crystal & symmetry & system & functional & remark & result \\
\hline
TiVB$_{2}$ & Pm, #6 & - & r2SCAN & - & DOS within ~0.4 eV of E$_{F}$ 0.420 states/eV per atom; ΔE$_{mix}$ vs. Cmcm VB and Cmcm TiB 9.336 meV per atom \\
Sc$_{4}$Ru$_{2}$NiGa & R$\bar{3}$m, #166 & Pb substituting for Ga (Pb$_{\mathrm{Ga}}$), 1 in 4 & rev-vdW-DF2 & - & DOS within ~0.4 eV of E$_{F}$ 0.574 states/eV per atom \\
ScPt$_{4}$In$_{3}$ & C2/m, #12 & - & PBEsol & doubtful: the cells may differ in a second way, such as a distortion that only some of them made, so their differences needn't come from the stated change & DOS within ~0.4 eV of E$_{F}$ 0.376 states/eV per atom \\
Fe3Se4 & R-3 & Cu substituting for Fe, 1 in 12 & PBEsol & - & DOS within ~0.4 eV of E$_{F}$ 0.711 states/eV per atom; electron spin polarization in an energy window around E$_{F}$ -7.93 %; total magnetic moment per cell 17.15 μB; max. atomic spin moment m$_{s}$ 1.807 μB \\
SrPuO$_{4}$ & R$\bar{3}$m, #166 & - & LDA+U & doubtful & DOS within ~0.4 eV of E$_{F}$ 0.264 states/eV per atom; electron spin polarization in an energy window around E$_{F}$ 93.66 % \\
A15 Mo$_{3}$Sn & - & Cd substituting for Sn (Cd$_{\mathrm{Sn}}$), 1 in 8 & HSE06 & - & DOS within ~0.4 eV of E$_{F}$ 0.461 states/eV per atom \\
CdSn$_{2}$S$_{3}$ & I4/mmm, #139 & - & TM & - & DOS within ~0.4 eV of E$_{F}$ 0.077 states/eV per atom \\
Zr$_{3}$Ni$_{4}$Ge$_{2}$Si$_{2}$ & Immm, #71 & - & r2SCAN & - & DOS within ~0.4 eV of E$_{F}$ 0.377 states/eV per atom; Voigt–Reuss–Hill shear modulus 109.9 GPa; Hill-averaged Young's modulus 272.0 GPa; Voigt-Reuss-Hill Poisson ratio ν$_{VRH}$ 0.237; v$_{L}$ (polycrystal) 6.576 km s⁻¹; speed of sound (shear waves, polycrystal) 3.860 km s⁻¹ \\
BaLaPt$_{8}$B$_{2}$ & P6/mmm, #191 & neutral C interstitial (C$_{\mathrm{i}}$), 36-atom cell & r2SCAN+D3(BJ) & - & DOS within ~0.4 eV of E$_{F}$ 0.355 states/eV per atom \\
Zr$_{2}$Si & I4/mcm, #140 & - & PBEsol+SOC & - & DOS within ~0.4 eV of E$_{F}$ 0.618 states/eV per atom \\
Pd$_{2}$CuIn & P4/mmm, #123 & Li substituting for Cu (Li$_{\mathrm{Cu}}$), 1 in 8 & HSE12s & - & DOS within ~0.4 eV of E$_{F}$ 0.212 states/eV per atom \\
CaLa2Zn & P4/mmm & neutral La vacancy, 32-atom cell & r2SCAN+SOC & - & DOS within ~0.4 eV of E$_{F}$ 1.098 states/eV per atom \\
Zr$_{6}$RuIn$_{2}$ & P$\bar{6}$2m, #189 & - & BLYP & - & DOS within ~0.4 eV of E$_{F}$ 1.195 states/eV per atom \\
Mn$_{3}$Co$_{2}$Te$_{6}$ & R$\bar{3}$, #148 & - & WC & - & DOS within ~0.4 eV of E$_{F}$ 0.784 states/eV per atom; electron spin polarization in an energy window around E$_{F}$ -10.75 %; max. atomic spin moment m$_{s}$ 3.200 μB \\
SrRhAuGa$_{2}$ & P4/nmm, #129 & neutral Sr vacancy defect (Vac$_{\mathrm{Sr}}$), 30-atom cell & r2SCAN+SOC & - & DOS within ~0.4 eV of E$_{F}$ 0.397 states/eV per atom \\
Ca$_{2}$Ag$_{5}$Zn$_{5}$ & Pmmm, #47 & neutral Ca vacancy defect (Vac$_{\mathrm{Ca}}$) (next to 10 Ag and 8 Zn), 24-atom cell & LDA & - & DOS within ~0.4 eV of E$_{F}$ 0.411 states/eV per atom \\
cubic perovskite BaMoO$_{3}$ & - & Te substituting for Mo (Te$_{\mathrm{Mo}}$), 1 in 8 & r2SCAN+SOC & - & DOS within ~0.4 eV of E$_{F}$ 0.374 states/eV per atom \\
SrLa$_{2}$Ir$_{6}$Si$_{6}$ & Fmmm, #69 & - & PBEsol & doubtful: it relaxed to a cell whose proportions differ from the given one's by over 8% & DOS within ~0.4 eV of E$_{F}$ 0.353 states/eV per atom; ΔE$_{mix}$ vs. I4/mmm SrIr$_{2}$Si$_{2}$ and I4/mmm LaIr$_{2}$Si$_{2}$ 0.122 meV per atom \\
TiV$_{13}$Co$_{2}$ & Cm, #8 & far pair & r2SCAN & - & DOS within ~0.4 eV of E$_{F}$ 1.251 states/eV per atom \\
Nb$_{6}$C$_{3}$N & R3, #146 & Ge substituting for C (Ge$_{\mathrm{C}}$) (site 1 of 3), 1 in 12 & MS-B86bl & - & DOS within ~0.4 eV of E$_{F}$ 0.429 states/eV per atom \\
ordered RhAl$_{2.25}$In$_{0.75}$ & P1, #1 & - & PBEsol & - & DOS within ~0.4 eV of E$_{F}$ 0.316 states/eV per atom; ΔE$_{mix}$ vs. Pnma RhIn$_{3}$ and Pnma RhAl$_{3}$ 71.51 meV per atom \\
Ta8B15P & P-6m2 & - & OFR2 & - & DOS within ~0.4 eV of E$_{F}$ 0.347 states/eV per atom \\
TiCo$_{2}$Al$_{5}$ & I4/mmm, #139 & - & r2SCAN+rVV10 & - & DOS within ~0.4 eV of E$_{F}$ 0.427 states/eV per atom \\
FeCoMn$_{4}$ & P2$_{1}$/m, #11 & - & LDA & doubtful & DOS within ~0.4 eV of E$_{F}$ 1.504 states/eV per atom; electron spin polarization in an energy window around E$_{F}$ 4.08 %; max. atomic spin moment m$_{s}$ 0.795 μB \\
ScAsTe & P4/nmm, #129 & - & LDA & - & DOS within ~0.4 eV of E$_{F}$ 0.309 states/eV per atom \\
PtAu2Zn & P4/mmm & neutral Zn vacancy, 32-atom cell & HSE06 & - & DOS within ~0.4 eV of E$_{F}$ 0.163 states/eV per atom \\
ordered Hf$_{0.375}$Zr$_{0.375}$Ti$_{0.25}$N & Cm, #8 & neutral N vacancy defect (Vac$_{\mathrm{N}}$) (next to 2 Hf, 2 Ti and 2 Zr), 48-atom cell & OFR2 & - & DOS within ~0.4 eV of E$_{F}$ 0.377 states/eV per atom \\
HfNb$_{4}$N$_{5}$ & I4/m, #87 & O substituting for N (O$_{\mathrm{N}}$) (next to 2 Hf and 4 Nb), 1 in 20 & r2SCAN+SOC & - & DOS within ~0.4 eV of E$_{F}$ 0.312 states/eV per atom \\
AgGa2Se4 & I-4 & - & r2SCAN & - & DOS within ~0.4 eV of E$_{F}$ 0.632 states/eV per atom \\
Sr3Ti2RuO9 & P-3m1 & Rb substituting for Sr (site 2 of 2), 1 in 6 & r2SCAN & - & DOS within ~0.4 eV of E$_{F}$ 0.124 states/eV per atom; electron spin polarization in an energy window around E$_{F}$ -98.09 %; total magnetic moment per cell 5 μB; max. atomic spin moment m$_{s}$ 1.577 μB \\
Ti$_{2}$CoPd & P4/mmm, #123 & Ta substituting for Ti (Ta$_{\mathrm{Ti}}$), 1 in 16 & r2SCAN+rVV10 & doubtful & DOS within ~0.4 eV of E$_{F}$ 0.870 states/eV per atom; electron spin polarization in an energy window around E$_{F}$ 19.90 %; total magnetic moment per cell 4.984 μB; max. atomic spin moment m$_{s}$ 1.289 μB \\
L10 NiFe & P4/mmm, #123 & In substituting for Fe (In$_{\mathrm{Fe}}$), 1 in 16 & BEEF-vdW & - & DOS within ~0.4 eV of E$_{F}$ 0.746 states/eV per atom; electron spin polarization in an energy window around E$_{F}$ -51.60 %; total magnetic moment per cell 49.07 μB; max. atomic spin moment m$_{s}$ 2.699 μB \\